First-principles data

SiGe3O8 [P1]
functional: MACE-MPA-0 (machine-learned potential)
mean atomic volume: 17 Å³/atom

BeMg3SeTeS2 [Cm]
functional: r²SCAN
lattice parameter a: 14.75 Å
b: 4.085 Å
lattice parameter c: 7.044 Å
crystal density: 3.090 g/cc
avg. NN distance r_NN: 2.346 Å
lattice angle β of the conventional cell: 116.8 °

AlYCO [R-3m, rhombohedral]
functional: SevenNet-l3i5+D3(BJ) (machine-learned potential)
arithmetic mean of the Voigt and Reuss shear moduli: 93.46 GPa
E_Hill: 235.4 GPa
stiffness matrix element C11: 287.5 GPa
stiffness matrix element C12: 89.03 GPa
stiffness matrix element C13: 108.6 GPa
stiffness matrix element C33: 278.7 GPa

ZrLa2SrO6 [R-3, rhombohedral]
functional: r2SCAN+rVV10
hole effective mass (harmonic mean over directions): 1.726 m₀